* gas-phase dissociative electron attachment e⁻ + Mg(OH)(OMe) → Mg(OH) + OCH3⁻: B2GP-PLYP-D3(BJ)//ωB97X-D3(BJ) (remark: not checked against measurements) thermochemical threshold at 0 K 2.55 eV
* the aqueous cleavage of the Si-O bond of Si(OSiH3)3-OH (a cluster model of SiO2) by HF with acetic acid, 3 further explicit waters, etchant at 1 mol/L, its parts already together, associative path: ωB97M-V/SMD//B3LYP-D4 (remark: this method missed its lab check) relative Gibbs energy of the pre-reactive complex (25 °C, separated reactants as zero) 26.8 kJ mol⁻¹, ΔG_TS1 referenced to the separate reactants (Si–F bond making and H transfer, T = 25 °C) 52.7 kJ mol⁻¹, G(first intermediate, adduct) − G(separated reactants) at 25 °C 41.5 kJ mol⁻¹, relative Gibbs energy of the adduct INT2 (25 °C, separated reactants as zero) 24.4 kJ mol⁻¹, relative Gibbs energy of TS3 (Si-O scission, 25 °C, separated reactants = 0) 29.2 kJ mol⁻¹, G(product complex) − G(separated reactants) at 25 °C 4.9 kJ mol⁻¹
* Al(CH₃)₂Cl* on Ru(0001): optB88-vdW//rev-vdW-DF2 (remark: the same calculation in rev-vdW-DF2 missed its lab check on binding energies; some starts fell apart, so it may be short-lived) harmonic-oscillator adsorption free energy at 10 Pa, 200 °C -0.40 eV, harmonic-oscillator adsorption free energy at 10 Pa, 300 °C -0.11 eV, harmonic-oscillator adsorption free energy at 10 Pa, 400 °C 0.17 eV
* the gas-phase reaction Bi(OtBu)3 → Bi(OH)(OtBu)2 + Me2C=CH2: r²SCAN-D4//PBE0-D3(BJ) (remark: not checked against measurements) one-step enthalpic barrier at 298 K 207.2 kJ mol⁻¹